crystal & case & method & (-1/-2) thermodynamic transition level above the valence band edge [eV] & (-1/-2) thermodynamic transition level below the conduction band edge [eV] \\
\hline
2H-aluminum nitride & point defect Na_{Al} & DD-RSH-CAM & 2.60 & 3.87 \\